fluorine in-diffusion at Rh(111), 1.8 F atoms/nm², from its most stable site on the surface to that 2.15 to 4.3 Å deep; rev-vdW-DF2 (remark: not checked against measurements; the saddle leads to a state with a displaced host atom); zero-point-exclusive overall barrier height 6.82 eV; ΔZPE‡ 0.02 eV; rate prefactor ν at 300 °C 8.4e+11 s⁻¹
clean monoclinic ZrO2(-111) surface, etch step *OH + *OH → *O + H2O(g) (H2O forming from OH and a neighbouring OH; once the site has reacted with 2 HBr), cell area 1.33 nm²; ωB97M-V//r²SCAN+rVV10 (remark: not checked against measurements; a better way to the gas may need less; a higher saddle may lie on the way; the initial surface may have a lower form; the saddle covers only a later part of the step); overall barrier including desorption (largest rise from any state to a later one) 2.64 eV